| crystal | case | theory | bond distance R(C–N) [Å] | carbon–carbon bond length [Å] | vertical offset Δz from the highest non-H atom of the pre-adsorption surface [Å] |
|---|---|---|---|---|---|
| clean Ge(100)-p(2×2) with buckled dimers | C atom (bonded to N and 2 C; one of 2 alike) of intact adsorbed benzotriazole, areal coverage of 0.78 per square nanometer | r2SCAN+rVV10 | 1.37 | 1.40 | 2.2 |